First-principles data

* Na₅Tm₄Si₄O₁₆F (space group I4̄): r2SCAN shear modulus 59.7 GPa, modulus of elasticity in tension 154 GPa, Poisson's ratio ν 0.29, density ρ 5.62 g/cm³, bulk modulus B 125 GPa, A^U 0.15
* Y₃RuO₇ (space group Amm2): r2SCAN shear modulus 78.5 GPa, modulus of elasticity in tension 197 GPa, Poisson's ratio ν 0.26, density ρ 5.68 g/cm³, bulk modulus B 121 GPa, A^U 0.73
* Ca₅In₄Ga (space group P4/mmm): r2SCAN shear modulus 23.5 GPa, modulus of elasticity in tension 58.7 GPa, Poisson's ratio ν 0.25, density ρ 4.40 g/cm³, bulk modulus B 38.5 GPa, A^U 2.8
* NiCo2Mn3(PO4)6 (space group P1): r2SCAN+U shear modulus 66.9 GPa, modulus of elasticity in tension 171 GPa, Poisson's ratio ν 0.28, density ρ 3.65 g/cm³, bulk modulus B 129 GPa, A^U 0.03
* Mg₃Pt₁₂Al (space group P4/mmm): r2SCAN shear modulus 88.7 GPa, modulus of elasticity in tension 234 GPa, Poisson's ratio ν 0.32, density ρ 16.8 g/cm³, bulk modulus B 215 GPa, A^U 0.52
* CaPt₃B (space group P4mm): r2SCAN shear modulus 42.1 GPa, modulus of elasticity in tension 117 GPa, Poisson's ratio ν 0.39, density ρ 13.4 g/cm³, bulk modulus B 171 GPa, A^U 2.0
* Mg₈RuPt₂ (space group Immm): r2SCAN shear modulus 36.0 GPa, modulus of elasticity in tension 94.0 GPa, Poisson's ratio ν 0.31, density ρ 5.81 g/cm³, bulk modulus B 80.2 GPa, A^U 0.57
* Li2Si (space group R-3m): r2SCAN shear modulus 27.1 GPa, modulus of elasticity in tension 64.1 GPa, Poisson's ratio ν 0.18, density ρ 1.38 g/cm³, bulk modulus B 33.7 GPa, A^U 0.41; vs measured: Li2Si (C2/m): density 1.364 g/cm³; Li2Si (phase not stated): Young's modulus 68 GPa (approximate, read from a plot, nanoindentation)